First-principles data

Q: What does ωB97M-V/SMD//B3LYP-D4 with 12 explicit outer waters give for [Hf(C$_4$H$_4$O$_5$)(H$_2$O)$_5$]²⁺ in aqueous solution (dodecahedral, singlet, ligand bound by 1 alcohol O and 2 carboxyl O, protonated at carboxyl O; ligand, in any protonation state: L-malate)?
A: The total outer-water charge (IAO) is 0.67 e.

Q: What does ωB97M-V/SMD//B3LYP-D4 with 12 explicit outer waters give for [Ga(NH$_2$OH)$_3$(H$_2$O)$_3$]3+ in water (octahedral, singlet, ligand bound by 3 O on N, protonated at amine N ×3; ligand, in any protonation state: hydroxylamine)?
A: The total outer-water charge (IAO) is 0.64 e.